At the PET-OMat-S (machine-learned potential) level, ScPtAuCu in Pmmm shows a formation energy of -0.61 eV atom⁻¹.
At the LDA level, CoI3 in No. 12 (uniaxial strain ε = -1.6% along [010]) shows a cell volume per atom of 27.1 Å³/atom.
According to BEEF-vdW, RuO4 in C2/c (+2% biaxial strain in the (001) plane) has a cell volume per atom of 18.6 Å³/atom.
At the PET-OMat-S (machine-learned potential) level, CoPt4Si3 in No. 12 shows a formation energy of -0.42 eV atom⁻¹.
At the PBEsol level, MnS in No. 194 shows a ρ_calc of 5.387 g/cm³, a nearest-neighbor distance averaged over all atoms of 2.377 angstrom, a lattice parameter along the a axis of 3.303 angstrom, a lattice constant c of 5.678 angstrom and a ⟨d⟩ from the S site to its 6 NNs of 2.377 angstrom. Measurements on MnS (cubic) find a density of 3.99 g/cm³ (298 K).
According to r2SCAN, Co8Ni in No. 139 has a lattice parameter along the a axis of 7.448 angstrom, a lattice constant c of 3.503 angstrom, a ρ_calc of 9.060 g/cm³ and a nearest-neighbor distance averaged over all atoms of 2.479 angstrom.
At the rev-vdW-DF2 level, S2Se2SnW in No. 156 shows a DOS within ~0.2 eV of E_F of 0.258 states/eV per atom.
According to vdW-DF2, Hf2S2Se4V in No. 8 (+2% biaxial (001) strain at constant perpendicular cell length) has a spin polarization near the Fermi level of 82.73 % and a largest local magnetic moment (spin contribution) of 1.214 μB.